formula & case & functional & remark & result \\
\hline
a-InGaZnO$_{4}$ at a low density of 5.53 g/cm³ & In atom (bonded to 6 O at 2.10 to 2.28 Å), sample 3, generated by quenching, no defect introduced & r2SCAN with semicore states & such values missed their lab check, which had only other elements; a learned potential made the glass & nuclear quadrupole interaction constant C_Q(¹¹⁵In) 78 MHz \\
amorphous In-Ga-Zn oxide (In:Ga:Zn = 4:1:1) & In atom (bonded to 6 O at 2.12 to 2.24 Å), defect-free, quenched sample 2 & HSE06 on r2SCAN geometries & such values missed their lab check, which had only other elements; a learned potential made the glass & nuclear quadrupole interaction constant C_Q(¹¹⁵In) 148 MHz \\
amorphous indium-gallium oxide (1:5 In:Ga) & In atom (with a share of the trapped electrons; neighbours O at 2.18, 2.18, 2.45 and 2.53 Å; nearest metal Ga at 2.67 Å; 3.57 Å from the defect) at interstitial H (charge -1; as a hydroxyl; nearest metals Ga at 2.5 Å, Ga at 2.5 Å, Ga at 2.7 Å, Ga at 3.0 Å and Ga at 3.1 Å) & DFT-r2SCAN & such values missed their lab check, which had only other elements; a learned potential made the glass; metals trap two of the electrons, and in HSE06 such forms are almost never as stable as charge +1; includes a lasting rearrangement of the glass; the sign means little, as η is near 1 & nuclear quadrupole interaction constant C_Q(¹¹⁵In) -306 MHz; electric-field-gradient (EFG) asymmetry η 0.93 \\
amorphous indium gallium zinc oxide with an atomic ratio of In:Ga:Zn = 5:1:3 & In atom (bonded to 5 O at 2.12 to 2.22 Å), sample 4, generated by quenching, no defect introduced & LAK on r2SCAN geometries & such values missed their lab check, which had only other elements; a learned potential made the glass & nuclear quadrupole interaction constant C_Q(¹¹⁵In) -182 MHz \\
amorphous indium-zinc oxide (1:2 In:Zn) & In atom (bonded to 4 O; to 6 O without the defect; 2.49 Å from the defect) at an O vacancy holding one H (charge +1; as H on metal; the missing O was bonded to 4 In; nearest metals In at 1.9 Å, In at 2.2 Å, In at 2.5 Å, Zn at 2.9 Å and In at 2.9 Å) & HSE06 on r2SCAN geometries & such values missed their lab check, which had only other elements; a learned potential made the glass & nuclear quadrupole interaction constant C_Q(¹¹⁵In) -261 MHz \\
amorphous indium gallium zinc oxide with an atomic ratio of In:Ga:Zn = 2:1:1 & In atom (bonded to 5 O; 3.50 Å from the defect) at an O vacancy holding two H (charge 0; as two H on metals; the missing O was bonded to 2 In and 2 Zn; nearest metals Zn at 2.0 Å, In at 2.1 Å, In at 2.2 Å, Zn at 2.5 Å and Zn at 3.4 Å) & HSE06 on r2SCAN geometries & such values missed their lab check, which had only other elements; a learned potential made the glass; the sign means little, as η is near 1 & nuclear quadrupole interaction constant C_Q(¹¹⁵In) -174 MHz \\
amorphous indium gallium zinc oxide with an atomic ratio of In:Ga:Zn = 4:2:3 & In atom (bonded to 5 O; 2.78 Å from the defect) at interstitial H (charge -1; as H on metal; nearest metals In at 1.8 Å, Zn at 2.3 Å, In at 2.8 Å, Zn at 3.0 Å and Zn at 3.1 Å) & LAK on r2SCAN geometries & such values missed their lab check, which had only other elements; a learned potential made the glass; usually not the lowest form at this charge & nuclear quadrupole interaction constant C_Q(¹¹⁵In) 119 MHz \\
amorphous indium gallium zinc oxide with an atomic ratio of In:Ga:Zn = 10:1:1 & In atom (bonded to 6 O; 3.27 Å from the defect) at interstitial H (charge +1; as a hydroxyl; nearest metals In at 2.6 Å, In at 2.7 Å, In at 2.7 Å, Ga at 2.9 Å and In at 3.0 Å) & HSE06 on r2SCAN geometries & such values missed their lab check, which had only other elements; a learned potential made the glass & nuclear quadrupole interaction constant C_Q(¹¹⁵In) 234 MHz \\
amorphous indium-gallium oxide (3:1 In:Ga) & In atom (bonded to 6 O; 3.92 Å from the defect) at an O vacancy holding one H (charge +1; as H on metal; the missing O was bonded to 1 In and 2 Ga; nearest metals Ga at 2.1 Å, In at 2.3 Å, Ga at 2.7 Å, Ga at 3.3 Å and In at 3.5 Å) & HSE06 on r2SCAN geometries & such values missed their lab check, which had only other elements; a learned potential made the glass & nuclear quadrupole interaction constant C_Q(¹¹⁵In) -195 MHz \\
amorphous In-Ga oxide (In:Ga = 1:1) & In atom (with a share of the trapped electrons; neighbours O at 2.10, 2.17, 2.40 and 2.64 Å; nearest metal In at 3.02 Å; 4.35 Å from the defect) at interstitial H (charge -1; as a hydroxyl; nearest metals Ga at 2.4 Å, Ga at 2.4 Å, Ga at 2.6 Å, In at 2.9 Å and In at 3.1 Å) & DFT-r2SCAN & such values missed their lab check, which had only other elements; a learned potential made the glass; it may ionize in a larger cell; metals trap two of the electrons, and in HSE06 such forms are almost never as stable as charge +1; includes a lasting rearrangement of the glass & nuclear quadrupole interaction constant C_Q(¹¹⁵In) 280 MHz; electric-field-gradient (EFG) asymmetry η 0.46 \\
amorphous In2O3 & In atom (with a share of the trapped electrons; neighbours O at 2.07, 2.11 and 2.16 Å; nearest metal In at 2.80 Å; 1.76 Å from the defect) at an O vacancy (charge 0; the missing O was bonded to 4 In; nearest metals In at 1.8 Å, In at 2.0 Å, In at 2.6 Å, In at 3.0 Å and In at 3.7 Å) & DFT-r2SCAN & such values missed their lab check, which had only other elements; a learned potential made the glass; it may ionize in a larger cell & nuclear quadrupole interaction constant C_Q(¹¹⁵In) 233 MHz; electric-field-gradient (EFG) asymmetry η 0.59 \\
amorphous In-Zn oxide (In:Zn = 1:1) & In atom (bonded to 6 O; 3.58 Å from the defect) at an O vacancy (charge 0; the missing O was bonded to 3 In; nearest metals In at 1.8 Å, In at 1.9 Å, In at 2.7 Å, Zn at 3.0 Å and Zn at 3.3 Å) & HSE06 on r2SCAN geometries & such values missed their lab check, which had only other elements; a learned potential made the glass & nuclear quadrupole interaction constant C_Q(¹¹⁵In) -187 MHz \\
amorphous indium gallium zinc oxide with an atomic ratio of In:Ga:Zn = 3:1:2 & In atom (bonded to 5 O; 3.68 Å from the defect) at an O vacancy (charge 0; the missing O was bonded to 4 In; nearest metals In at 1.7 Å, In at 2.1 Å, In at 2.2 Å, In at 2.4 Å and Ga at 3.4 Å) & HSE06 on r2SCAN geometries & such values missed their lab check, which had only other elements; a learned potential made the glass; includes a lasting rearrangement of the glass & nuclear quadrupole interaction constant C_Q(¹¹⁵In) 141 MHz \\
amorphous indium-zinc oxide (5:1 In:Zn) & In atom (bonded to 5 O; 2.44 Å from the defect) at interstitial H (charge +1; as a hydroxyl; nearest metals In at 2.4 Å, In at 2.5 Å, In at 2.6 Å, In at 2.8 Å and In at 3.3 Å) & LAK on r2SCAN geometries & such values missed their lab check, which had only other elements; a learned potential made the glass & nuclear quadrupole interaction constant C_Q(¹¹⁵In) 168 MHz \\
amorphous indium-zinc oxide (2:1 In:Zn) & In atom (bonded to 5 O; to 4 O without the defect; 3.57 Å from the defect) at an O vacancy (charge +2; the missing O was bonded to 3 In; nearest metals In at 2.2 Å, In at 2.2 Å, In at 2.8 Å, In at 3.3 Å and In at 3.6 Å) & HSE06 on r2SCAN geometries & such values missed their lab check, which had only other elements; a learned potential made the glass; includes a lasting rearrangement of the glass & nuclear quadrupole interaction constant C_Q(¹¹⁵In) -232 MHz \\
amorphous indium gallium zinc oxide with an atomic ratio of In:Ga:Zn = 1:1:2 & In atom (bonded to 5 O; 3.82 Å from the defect) at interstitial H (charge +1; as a hydroxyl; nearest metals Ga at 2.3 Å, Zn at 2.4 Å, Ga at 2.7 Å, Zn at 2.9 Å and Ga at 3.6 Å) & HSE06 on r2SCAN geometries & such values missed their lab check, which had only other elements; a learned potential made the glass & nuclear quadrupole interaction constant C_Q(¹¹⁵In) -330 MHz \\
amorphous In-Ga-Zn oxide (In:Ga:Zn = 1:2:1) & In atom (bonded to 6 O at 2.14 to 2.41 Å), defect-free, quenched sample 2 & LAK on r2SCAN geometries & such values missed their lab check, which had only other elements; a learned potential made the glass & nuclear quadrupole interaction constant C_Q(¹¹⁵In) 210 MHz \\